First-principles data

Compound & Case & Method & Remark & Harm. freq. [cm-1] & Harmonic wavenumber with deuterium substituted for hydrogen [cm-1] \\
\hline
α-cristobalite SiO$_{2}$(101) surface with 4.9 single silanol groups per nm² & band of the Hf-N stretch of N bonded to two C and Hf (mixed with the torsion of CH3 bonded to C; one mode per cell) at the reacting site after the step O-H* + Hf(NEt2)4 → O-Hf(NEt2)3* + HNEt2, supercell cross-section 1.6 nm² & r²SCAN+rVV10 & such values missed their lab check in r2SCAN+rVV10; the product may have lower forms; less sure, as it couples to atoms that were held & 320 & 287 \\